Task: estimate the HSE06 hybrid DFT result for monoclinic Cs2O5S2 [P21/m, monoclinic].
Answer: computed Eg 4.67 eV